crystal, case, method, remark, result
amorphous In-Zn oxide (In:Zn = 2:1), "In atom (bonded to 6 O; 3.71 Å from the defect) at an O vacancy holding one H (charge +1; as H on metal; the missing O was bonded to 3 In; nearest metals In at 2.0 Å, In at 2.3 Å, In at 2.4 Å, In at 3.1 Å and In at 3.2 Å)", LAK on r²SCAN geometries, "such values missed their lab check, which had only other elements; a learned potential made the glass; the structure isn't a minimum in HSE06", C_Q (e²qQ/h) of ¹¹⁵In 167 MHz
a-In–Ga–Zn–O with cation ratio In:Ga:Zn = 4:1:1, "O atom (bonded to 2 In and 1 Ga; to 3 In and 1 Ga without the defect; 2.44 Å from the defect) at an O vacancy (charge 0; the missing O was bonded to 2 In, 1 Ga and 1 Zn; nearest metals Zn at 1.7 Å, Ga at 2.0 Å, In at 2.4 Å, In at 2.6 Å and Ga at 3.2 Å)", LAK on r²SCAN geometries, "such values missed their lab check; a learned potential made the glass; the sign means little, as η is near 1", ¹⁷O QCC (C_Q) -3.20 MHz